formula, space group, theory, result
RbNa2BiF6, R3, DFT (r2SCAN), field gradient Vzz (Rb) 3.10 ×10²¹ V/m²; field gradient's asymmetry (Rb) 0.00; quadrupole coupling size (Rb) 10.0 MHz; highest NQR line (Rb) 5.00 MHz; field gradient Vzz (Bi) -18.4 ×10²¹ V/m²; field gradient's asymmetry (Bi) 0.00
simple hexagonal Sn, -, DFT (r2SCAN), field gradient Vzz (Sn) -8.26 ×10²¹ V/m²; field gradient's asymmetry (Sn) 0.00
Co5Ni2Rh2, P-1, DFT (r2SCAN), field gradient Vzz (Ni) -0.86 ×10²¹ V/m²; field gradient's asymmetry (Ni) 0.36; quadrupole coupling size (Ni) 3.35 MHz; highest NQR line (Ni) 1.71 MHz; field gradient Vzz (Rh) 0.72 ×10²¹ V/m²; field gradient's asymmetry (Rh) 0.15
MnV2O6, C2/m, r2SCAN+U, field gradient Vzz (Mn) 5.09 ×10²¹ V/m²; field gradient's asymmetry (Mn) 0.99; quadrupole coupling size (Mn) 40.6 MHz; highest NQR line (Mn) 10.8 MHz; field gradient Vzz (V) -1.61 ×10²¹ V/m²; field gradient's asymmetry (V) 0.04
La3NSe3, P21/c, r2SCAN+rVV10, field gradient Vzz (N) 0.47 ×10²¹ V/m²; field gradient's asymmetry (N) 0.95; quadrupole coupling size (N) 0.233 MHz; highest NQR line (N) 0.230 MHz
Zr2Ru5SiB2, P4/mbm, DFT (r2SCAN), field gradient Vzz (B) 0.04 ×10²¹ V/m²
KMnAlO4, P2/m, r2SCAN+U, field gradient Vzz (K) -5.86 ×10²¹ V/m²; field gradient's asymmetry (K) 0.45; quadrupole coupling size (K) 8.54 MHz; highest NQR line (K) 4.41 MHz; field gradient Vzz (Mn) -3.14 ×10²¹ V/m²; field gradient's asymmetry (Mn) 0.62
NiPt5Zn2, Pbam, DFT (r2SCAN), field gradient Vzz (Ni) 2.92 ×10²¹ V/m²; field gradient's asymmetry (Ni) 0.48; quadrupole coupling size (Ni) 11.4 MHz; highest NQR line (Ni) 5.94 MHz; field gradient Vzz (Zn) -1.06 ×10²¹ V/m²; field gradient's asymmetry (Zn) 0.61
Cs2NpO2Cl4, C2/m, r2SCAN+U, field gradient Vzz (Cs) 2.96 ×10²¹ V/m²; field gradient's asymmetry (Cs) 0.78; quadrupole coupling size (Cs) 0.245 MHz; highest NQR line (Cs) 0.049 MHz; field gradient Vzz (O) 2.22 ×10²¹ V/m²; field gradient's asymmetry (O) 0.17
CaAg3F6, Cmmm, DFT (r2SCAN), field gradient Vzz (Ca) 2.53 ×10²¹ V/m²; field gradient's asymmetry (Ca) 0.94; quadrupole coupling size (Ca) 2.50 MHz; highest NQR line (Ca) 0.485 MHz
SrAl4O7, C2/c, DFT (r2SCAN), field gradient Vzz (Sr) 6.68 ×10²¹ V/m²; field gradient's asymmetry (Sr) 0.71; quadrupole coupling size (Sr) 49.3 MHz; highest NQR line (Sr) 7.86 MHz
BaCu2MnCl8, C2/m, r2SCAN+U+rVV10, field gradient Vzz (Ba) -8.94 ×10²¹ V/m²; field gradient's asymmetry (Ba) 0.85; quadrupole coupling size (Ba) 51.0 MHz; highest NQR line (Ba) 28.4 MHz; field gradient Vzz (Cu) -13.5 ×10²¹ V/m²; field gradient's asymmetry (Cu) 0.90
Cs4InSbBr12, P4/mmm, r2SCAN+rVV10, field gradient Vzz (Cs) -1.89 ×10²¹ V/m²; field gradient's asymmetry (Cs) 0.57; quadrupole coupling size (Cs) 0.157 MHz; highest NQR line (Cs) 0.032 MHz; field gradient Vzz (In) 2.41 ×10²¹ V/m²; field gradient's asymmetry (In) 0.00
ordered Ba0.5Sr0.5ZnGe, P-3m1, DFT (r2SCAN), field gradient Vzz (Ba) -5.93 ×10²¹ V/m²; field gradient's asymmetry (Ba) 0.00; quadrupole coupling size (Ba) 33.9 MHz; highest NQR line (Ba) 16.9 MHz; field gradient Vzz (Sr) -0.81 ×10²¹ V/m²; field gradient's asymmetry (Sr) 0.00
YNi3Cu2, P6/mmm, DFT (r2SCAN), field gradient Vzz (Cu) -5.31 ×10²¹ V/m²; field gradient's asymmetry (Cu) 0.00; quadrupole coupling size (Cu) 28.2 MHz; highest NQR line (Cu) 14.1 MHz
KCdSbCl6, P312, r2SCAN+rVV10, field gradient Vzz (Sb) 0.58 ×10²¹ V/m²; field gradient's asymmetry (Sb) 0.00; quadrupole coupling size (Sb) 7.56 MHz; highest NQR line (Sb) 2.27 MHz; field gradient Vzz (Cl) -8.98 ×10²¹ V/m²; field gradient's asymmetry (Cl) 0.80